Calculations on Cu3GeSe2S2 (Fmm2) with r²SCAN yield a mean Bader charge (Cu) of 0.53 e, a mean Bader charge (Ge) of 1.13 e, a mean Bader charge (Se) of -0.57 e and a mean Bader charge (S) of -0.79 e. With r²SCAN, we obtain for La2CuAu3Si4 (P-4m2) a mean Bader charge (La) of 1.61 e, a mean Bader charge (Cu) of -0.18 e, a mean Bader charge (Au) of -1.34 e and a mean Bader charge (Si) of 0.24 e. With r²SCAN, we obtain for orthorhombic InAu3La2 (Fmmm, orthorhombic) a mean Bader charge (La) of 1.57 e, a mean Bader charge (Au) of -1.01 e and a mean Bader charge (In) of -0.11 e. Calculations on tetragonal RuFe4Ta5 (P4/mmm, tetragonal) with r²SCAN yield a mean Bader charge (Ta) of 0.89 e, a mean Bader charge (Fe) of -0.80 e and a mean Bader charge (Ru) of -1.26 e. With r²SCAN+U, we obtain for monoclinic CeNaK2Cl6 (P21/c, monoclinic) a mean Bader charge (K) of 0.88 e, a mean Bader charge (Na) of 0.89 e, a mean Bader charge (Ce) of 2.09 e and a mean Bader charge (Cl) of -0.79 e. Calculations on rhombohedral AcAl3B4O12 (R32, rhombohedral) with r²SCAN yield a mean Bader charge (Al) of 2.61 e, a mean Bader charge (Ac) of 2.34 e, a mean Bader charge (B) of 2.42 e and a mean Bader charge (O) of -1.66 e. With r²SCAN, we obtain for rhombohedral Ga12Ir6Ca (R-3m, rhombohedral) a mean Bader charge (Ca) of 1.47 e, a mean Bader charge (Ir) of -1.22 e and a mean Bader charge (Ga) of 0.49 e. With r²SCAN+rVV10, we obtain for monoclinic PuNp2K3Te6 (C2/m, monoclinic) a mean Bader charge (K) of 0.79 e, a mean Bader charge (Np) of 1.69 e, a mean Bader charge (Pu) of 1.60 e and a mean Bader charge (Te) of -1.23 e. Calculations on orthorhombic RhTi2Hf (Immm, orthorhombic) with r²SCAN yield a mean Bader charge (Hf) of 0.79 e, a mean Bader charge (Ti) of 0.70 e and a mean Bader charge (Rh) of -2.19 e. Calculations on monoclinic FeRbH4 (C2/m, monoclinic) with r²SCAN yield a mean Bader charge (Rb) of 0.81 e, a mean Bader charge (Fe) of 0.62 e and a mean Bader charge (H) of -0.36 e. With r²SCAN, we obtain for Y3Au2Ga4 (C2/m) a mean Bader charge (Y) of 1.71 e, a mean Bader charge (Au) of -1.58 e and a mean Bader charge (Ga) of -0.49 e. With r²SCAN, we obtain for hexagonal CrZr6Sb2 (P-62m, hexagonal) a mean Bader charge (Zr) of 0.92 e, a mean Bader charge (Cr) of -1.81 e and a mean Bader charge (Sb) of -1.85 e. Calculations on monoclinic InSr2N (P21/m, monoclinic) with r²SCAN+rVV10 yield a mean Bader charge (Sr) of 1.34 e, a mean Bader charge (In) of -0.71 e and a mean Bader charge (N) of -1.96 e. With r²SCAN, we obtain for tetragonal Pt6La2GeB (I4mm, tetragonal) a mean Bader charge (La) of 1.72 e, a mean Bader charge (Pt) of -0.72 e, a mean Bader charge (Ge) of 0.53 e and a mean Bader charge (B) of 0.32 e. With r²SCAN, we obtain for monoclinic IrSr8Ba2 (C2/m, monoclinic) a mean Bader charge (Ba) of 0.69 e, a mean Bader charge (Sr) of 0.18 e and a mean Bader charge (Ir) of -2.80 e. With r²SCAN+U, we obtain for Ba2FeTeO6 (I4/mmm) a mean Bader charge (Ba) of 1.60 e, a mean Bader charge (Fe) of 1.52 e, a mean Bader charge (Te) of 3.37 e and a mean Bader charge (O) of -1.35 e.